DFT results

r2SCAN+rVV10 gives the reaction Mg(dmpe)* + 2 Cl* → Mg vacancy + MgCl2(dmpe)(g) (dmpe = 1,2-bis(dimethylphosphino)ethane) at a top Mg atom (originally bonded to 5 Cl) on MgCl₂(101̄4) (1.56 nm² surface cell) (remark: not checked against measurements) a desorption energy (E_des) of the etch product of 3.35 eV.